cubic GaAs, N_As-V_Ga associate, charge -1, spin 1, about Cs symmetry, nucleus: As with 4 Ga at 2.45 to 2.48 Å, 4.08 Å from the atom with the most spin, mean of 2 alike by r2SCAN on HSE06 geometries → eQV_zz/h at the ⁷⁵As nucleus 12.3 MHz, Voronoi spin population of the atom 0.046 electrons